First-principles data

We ran r2SCAN on aluminium sulphide (Al2S3) [Cc] and found that its elastic stiffness C11 is 75.0 GPa, its elastic stiffness C12 is 19.5 GPa, its elastic stiffness C13 is 17.6 GPa, its elastic stiffness C22 is 67.5 GPa, its elastic stiffness C23 is 14.7 GPa and its elastic stiffness C33 is 111 GPa.